| Crystal | Case | Theory | Remark | Transition level above valence band of In0.5Ga0.5As (+2/0) [eV] |
|---|---|---|---|---|
| V_O near the interface of Al2O3 with cation-terminated In0.5Ga0.5As(001) | 0.8 Å into the amorphous Al2O3 from interface 2, the lower cation-terminated (001) face of In0.5Ga0.5As against Al2O3, at a site bonded to 1 Al + 1 Ga + 1 In | HISS | one site in one model; includes a wider rearrangement of the stack; a lower structure may be missing; the same calculation in HSE06 missed its lab check | 0.23 |